Relaxed structures from a DFT study of CH2CHCH adsorbed on Al/Rh-terminated RhAl(110) precovered with 3.0 I per nm²

They can include metastable forms and reference structures, such as a clean host or a free molecule. Learned potentials proposed many of the starting structures, and made any amorphous part.

A slab (Al32C3H4I3Rh32), relaxed in rev-vdW-DF2 with the first 32 atoms held:
74
Lattice="10.3569 0 0 -3.4523 9.7646 0 0 0 22.5" pbc="T T F"
Rh 0.863 1.221 6
Al 3.452 1.221 6
Rh 6.042 1.221 6
Al 8.631 1.221 6
Al 0 3.662 6
Rh 2.589 3.662 6
Al 5.178 3.662 6
Rh 7.768 3.662 6
Rh -0.863 6.103 6
Al 1.726 6.103 6
Rh 4.315 6.103 6
Al 6.905 6.103 6
Al -1.726 8.544 6
Rh 0.863 8.544 6
Al 3.452 8.544 6
Rh 6.042 8.544 6
Al 0 0 8.114
Rh 2.589 0 8.114
Al 5.178 0 8.114
Rh 7.768 0 8.114
Rh -0.863 2.441 8.114
Al 1.726 2.441 8.114
Rh 4.315 2.441 8.114
Al 6.905 2.441 8.114
Al -1.726 4.882 8.114
Rh 0.863 4.882 8.114
Al 3.452 4.882 8.114
Rh 6.042 4.882 8.114
Rh -2.589 7.324 8.114
Al 0 7.324 8.114
Rh 2.589 7.324 8.114
Al 5.179 7.324 8.114
Rh 0.847 1.22 10.205
Al 3.442 1.222 10.239
Rh 6.044 1.21 10.192
Al 0.008 3.678 10.25
Rh 2.59 3.661 10.202
Rh 7.781 3.662 10.19
Rh -0.861 6.106 10.19
Al 1.727 6.107 10.233
Rh 4.309 6.093 10.187
Al 6.907 6.103 10.228
Rh 0.854 8.549 10.194
Rh 6.038 8.556 10.196
Al 8.627 1.226 10.263
Al 5.189 3.654 10.268
Al -1.741 8.554 10.277
Al 3.443 8.552 10.262
Rh 2.61 0.038 12.299
Rh 7.762 0.081 12.342
Rh 4.302 2.389 12.29
Rh 9.471 2.474 12.319
Rh 6.043 4.947 12.283
Rh 0.869 4.958 12.279
Rh 2.535 7.312 12.286
Rh 7.703 7.304 12.279
Al 5.108 7.36 12.284
Al 1.647 2.487 12.356
Al 6.866 2.473 12.381
Al 3.513 4.836 12.385
Al -1.674 4.863 12.389
Al -0.072 7.374 12.358
Al 1.773 9.736 12.391
Al 6.904 9.75 12.533
C 5.344 9.558 14.159
C -0.713 2.157 14.465
I 3.136 1.459 14.669
I 2.076 5.844 14.666
I 7.202 5.879 14.681
H 5.297 8.586 14.674
C 9.537 0.735 14.834
H 8.728 2.695 14.772
H 0.138 2.656 14.945
H 10.047 0.421 15.76

A slab (Al32C3H4I3Rh32), relaxed in rev-vdW-DF2 with the first 32 atoms held:
74
Lattice="10.3569 0 0 -3.4523 9.7646 0 0 0 22.5" pbc="T T F"
Rh 0.863 1.221 6
Al 3.452 1.221 6
Rh 6.042 1.221 6
Al 8.631 1.221 6
Al 0 3.662 6
Rh 2.589 3.662 6
Al 5.178 3.662 6
Rh 7.768 3.662 6
Rh -0.863 6.103 6
Al 1.726 6.103 6
Rh 4.315 6.103 6
Al 6.905 6.103 6
Al -1.726 8.544 6
Rh 0.863 8.544 6
Al 3.452 8.544 6
Rh 6.042 8.544 6
Al 0 0 8.114
Rh 2.589 0 8.114
Al 5.178 0 8.114
Rh 7.768 0 8.114
Rh -0.863 2.441 8.114
Al 1.726 2.441 8.114
Rh 4.315 2.441 8.114
Al 6.905 2.441 8.114
Al -1.726 4.882 8.114
Rh 0.863 4.882 8.114
Al 3.452 4.882 8.114
Rh 6.042 4.882 8.114
Rh -2.589 7.324 8.114
Al 0 7.324 8.114
Rh 2.589 7.324 8.114
Al 5.179 7.324 8.114
Rh 0.859 1.229 10.199
Al 3.463 1.219 10.233
Rh 6.067 1.224 10.217
Rh 7.769 3.646 10.22
Rh 2.592 3.659 10.2
Rh -0.859 6.101 10.187
Al 1.726 6.099 10.233
Rh 4.302 6.106 10.185
Al 6.905 6.102 10.219
Rh 0.864 8.546 10.192
Rh 6.044 8.536 10.18
Al 8.63 1.228 10.252
Al 0.004 3.659 10.258
Al 5.193 3.652 10.274
Al -1.721 8.54 10.266
Al 3.444 8.533 10.253
Rh 2.645 0.022 12.292
Rh 7.838 0.006 12.307
Rh -0.823 2.332 12.338
Rh 4.3 2.385 12.288
Al -1.675 4.81 12.321
Rh 0.868 4.927 12.286
Rh 6.052 4.962 12.254
Rh 2.528 7.294 12.291
Rh 7.767 7.253 12.288
Al -3.377 9.693 12.327
Al 1.682 2.479 12.389
Al 3.514 4.835 12.361
Al -0.054 7.359 12.377
Al 5.107 7.372 12.371
Al 1.812 9.737 12.359
Al 6.808 2.52 12.66
C 8.186 2.756 14.09
C 8.389 0.275 14.414
C 8.947 1.635 14.488
H 8.416 3.693 14.622
I 3.195 1.439 14.686
I 2.063 5.846 14.665
I 6.586 6.306 14.668
H 5.592 9.27 14.844
H 7.384 0.195 14.851
H -0.518 1.775 15.118

A slab (Al32C3H4I3Rh32), relaxed in rev-vdW-DF2 with the first 32 atoms held:
74
Lattice="10.3569 0 0 -3.4523 9.7646 0 0 0 22.5" pbc="T T F"
Rh 0.863 1.221 6
Al 3.452 1.221 6
Rh 6.042 1.221 6
Al 8.631 1.221 6
Al 0 3.662 6
Rh 2.589 3.662 6
Al 5.178 3.662 6
Rh 7.768 3.662 6
Rh -0.863 6.103 6
Al 1.726 6.103 6
Rh 4.315 6.103 6
Al 6.905 6.103 6
Al -1.726 8.544 6
Rh 0.863 8.544 6
Al 3.452 8.544 6
Rh 6.042 8.544 6
Al 0 0 8.114
Rh 2.589 0 8.114
Al 5.178 0 8.114
Rh 7.768 0 8.114
Rh -0.863 2.441 8.114
Al 1.726 2.441 8.114
Rh 4.315 2.441 8.114
Al 6.905 2.441 8.114
Al -1.726 4.882 8.114
Rh 0.863 4.882 8.114
Al 3.452 4.882 8.114
Rh 6.042 4.882 8.114
Rh -2.589 7.324 8.114
Al 0 7.324 8.114
Rh 2.589 7.324 8.114
Al 5.179 7.324 8.114
Rh 0.865 1.219 10.192
Al 3.453 1.216 10.228
Rh 6.041 1.217 10.196
Al 8.631 1.222 10.227
Rh 2.594 3.656 10.187
Rh 7.731 3.683 10.237
Rh -0.868 6.11 10.207
Al 1.727 6.103 10.221
Rh 4.343 6.092 10.212
Rh 0.856 8.546 10.196
Rh 6.059 8.544 10.19
Al 0.009 3.654 10.255
Al 5.173 3.656 10.268
Al 6.904 6.111 10.258
Al -1.732 8.548 10.256
Al 3.456 8.542 10.253
Rh 2.601 0.041 12.282
Rh 7.816 0.026 12.283
Rh 4.278 2.402 12.286
Rh 9.501 2.36 12.288
Al -1.592 4.798 12.299
Al 3.508 4.836 12.322
Rh 0.942 4.902 12.284
Rh 2.578 7.268 12.266
Al 5.129 7.384 12.344
Al 6.845 2.436 12.36
Al 1.68 2.47 12.372
Rh 7.679 7.258 12.374
Al -0.069 7.37 12.354
Al -3.395 9.699 12.377
Al 1.793 9.705 12.364
Rh 6.071 4.875 12.461
C 7.751 5.916 13.967
H -1.631 5.544 14.368
C 5.315 5.535 14.474
H 5.067 6.605 14.541
C 6.688 5.172 14.573
I 3.809 0.973 14.684
I 8.3 1.448 14.675
I 1.365 6.368 14.659
H 4.585 4.902 14.987
H 6.942 4.283 15.165

A slab (Al32C3H4I3Rh32), relaxed in rev-vdW-DF2 with the first 32 atoms held:
74
Lattice="10.3569 0 0 -3.4523 9.7646 0 0 0 22.5" pbc="T T F"
Rh 0.863 1.221 6
Al 3.452 1.221 6
Rh 6.042 1.221 6
Al 8.631 1.221 6
Al 0 3.662 6
Rh 2.589 3.662 6
Al 5.178 3.662 6
Rh 7.768 3.662 6
Rh -0.863 6.103 6
Al 1.726 6.103 6
Rh 4.315 6.103 6
Al 6.905 6.103 6
Al -1.726 8.544 6
Rh 0.863 8.544 6
Al 3.452 8.544 6
Rh 6.042 8.544 6
Al 0 0 8.114
Rh 2.589 0 8.114
Al 5.178 0 8.114
Rh 7.768 0 8.114
Rh -0.863 2.441 8.114
Al 1.726 2.441 8.114
Rh 4.315 2.441 8.114
Al 6.905 2.441 8.114
Al -1.726 4.882 8.114
Rh 0.863 4.882 8.114
Al 3.452 4.882 8.114
Rh 6.042 4.882 8.114
Rh -2.589 7.324 8.114
Al 0 7.324 8.114
Rh 2.589 7.324 8.114
Al 5.179 7.324 8.114
Rh 0.846 1.22 10.205
Al 3.442 1.222 10.239
Rh 6.043 1.21 10.192
Al 0.008 3.678 10.25
Rh 2.59 3.661 10.202
Rh 7.781 3.662 10.19
Rh -0.862 6.106 10.19
Al 1.727 6.108 10.233
Rh 4.309 6.094 10.187
Al 6.907 6.103 10.228
Rh 0.854 8.549 10.194
Rh 6.037 8.556 10.196
Al 8.627 1.227 10.263
Al 5.189 3.654 10.268
Al -1.742 8.554 10.276
Al 3.443 8.552 10.262
Rh 2.61 0.038 12.299
Rh 7.762 0.082 12.343
Rh 4.3 2.389 12.29
Rh 9.47 2.475 12.32
Rh 6.042 4.948 12.283
Rh 0.869 4.958 12.279
Rh 2.535 7.313 12.286
Rh 7.702 7.304 12.279
Al 5.108 7.36 12.284
Al 1.646 2.487 12.356
Al 6.865 2.473 12.381
Al 3.513 4.836 12.385
Al -1.675 4.863 12.389
Al -0.072 7.374 12.357
Al 1.773 9.736 12.391
Al 6.904 9.751 12.533
C 5.343 9.561 14.16
C -0.72 2.162 14.467
I 3.137 1.456 14.67
I 2.075 5.845 14.666
I 7.201 5.881 14.681
H 5.297 8.589 14.675
C 9.533 0.74 14.836
H 8.719 2.696 14.773
H 0.129 2.663 14.949
H 10.042 0.427 15.763

A slab (Al32C3H4I3Rh32), relaxed in rev-vdW-DF2 with the first 32 atoms held:
74
Lattice="10.3569 0 0 -3.4523 9.7646 0 0 0 22.5" pbc="T T F"
Rh 0.863 1.221 6
Al 3.452 1.221 6
Rh 6.042 1.221 6
Al 8.631 1.221 6
Al 0 3.662 6
Rh 2.589 3.662 6
Al 5.178 3.662 6
Rh 7.768 3.662 6
Rh -0.863 6.103 6
Al 1.726 6.103 6
Rh 4.315 6.103 6
Al 6.905 6.103 6
Al -1.726 8.544 6
Rh 0.863 8.544 6
Al 3.452 8.544 6
Rh 6.042 8.544 6
Al 0 0 8.114
Rh 2.589 0 8.114
Al 5.178 0 8.114
Rh 7.768 0 8.114
Rh -0.863 2.441 8.114
Al 1.726 2.441 8.114
Rh 4.315 2.441 8.114
Al 6.905 2.441 8.114
Al -1.726 4.882 8.114
Rh 0.863 4.882 8.114
Al 3.452 4.882 8.114
Rh 6.042 4.882 8.114
Rh -2.589 7.324 8.114
Al 0 7.324 8.114
Rh 2.589 7.324 8.114
Al 5.179 7.324 8.114
Rh 0.869 1.23 10.187
Al 3.452 1.216 10.233
Rh 6.04 1.217 10.19
Al 8.628 1.22 10.228
Al 5.17 3.645 10.25
Rh 2.588 3.663 10.202
Rh 7.754 3.662 10.19
Rh -0.865 6.114 10.192
Al 1.736 6.101 10.239
Rh 4.332 6.104 10.205
Rh 0.872 8.539 10.194
Rh 6.046 8.532 10.196
Al -0.01 3.669 10.268
Al 6.909 6.097 10.263
Al -1.716 8.537 10.262
Al 3.468 8.534 10.276
Rh 2.644 0.011 12.286
Rh 7.834 0.019 12.279
Rh 4.31 2.365 12.279
Rh 9.493 2.376 12.283
Rh 6.066 4.848 12.32
Rh 0.878 4.934 12.291
Rh 7.773 7.242 12.343
Rh 2.569 7.286 12.299
Al -3.382 9.728 12.284
Al 1.666 2.487 12.386
Al 6.853 2.46 12.389
Al 3.533 4.836 12.356
Al -1.687 4.851 12.381
Al -0.046 7.352 12.391
Al 1.799 9.714 12.358
Al 5.18 7.337 12.533
C 6.739 7.527 14.161
C 5.899 5.16 14.466
I 8.336 1.443 14.681
I 3.103 1.479 14.666
I 2.046 5.865 14.67
H 6.785 8.498 14.675
H 6.816 4.625 14.774
C 6.003 6.583 14.837
H 5.049 4.658 14.946
H 5.493 6.894 15.764

A slab (Al32I3Rh32), relaxed in rev-vdW-DF2 with the first 32 atoms held:
67
Lattice="10.3569 0 0 -3.4523 9.7646 0 0 0 22.5" pbc="T T F"
Rh 0.863 1.221 6
Al 3.452 1.221 6
Rh 6.042 1.221 6
Al 8.631 1.221 6
Al 0 3.662 6
Rh 2.589 3.662 6
Al 5.178 3.662 6
Rh 7.768 3.662 6
Rh -0.863 6.103 6
Al 1.726 6.103 6
Rh 4.315 6.103 6
Al 6.905 6.103 6
Al -1.726 8.544 6
Rh 0.863 8.544 6
Al 3.452 8.544 6
Rh 6.042 8.544 6
Al 0 0 8.114
Rh 2.589 0 8.114
Al 5.178 0 8.114
Rh 7.768 0 8.114
Rh -0.863 2.441 8.114
Al 1.726 2.441 8.114
Rh 4.315 2.441 8.114
Al 6.905 2.441 8.114
Al -1.726 4.882 8.114
Rh 0.863 4.882 8.114
Al 3.452 4.882 8.114
Rh 6.042 4.882 8.114
Rh -2.589 7.324 8.114
Al 0 7.324 8.114
Rh 2.589 7.324 8.114
Al 5.179 7.324 8.114
Rh 0.875 1.214 10.19
Al 3.453 1.22 10.242
Rh 6.03 1.231 10.184
Al 8.629 1.222 10.226
Rh 2.591 3.658 10.204
Rh 7.754 3.669 10.184
Rh -0.863 6.102 10.193
Al 1.729 6.101 10.238
Rh 4.32 6.102 10.204
Al 6.905 6.103 10.242
Rh 0.864 8.544 10.193
Rh 6.052 8.535 10.19
Al -0.004 3.659 10.251
Al 5.187 3.656 10.274
Al -1.729 8.546 10.278
Al 3.454 8.549 10.251
Rh 7.792 0.024 12.238
Rh 9.479 2.41 12.238
Rh 2.642 0.023 12.299
Rh 4.315 2.378 12.299
Rh 0.873 4.932 12.292
Rh 6.101 4.904 12.298
Rh 2.546 7.298 12.292
Rh 7.764 7.266 12.299
Al 6.903 2.442 12.449
Al 1.651 2.476 12.393
Al -1.667 4.826 12.38
Al 3.533 4.825 12.358
Al -0.054 7.362 12.374
Al 5.12 7.383 12.393
Al 1.799 9.728 12.379
Al -3.44 9.756 12.418
I 2.083 5.851 14.639
I 3.139 1.471 14.674
I 6.565 6.314 14.674
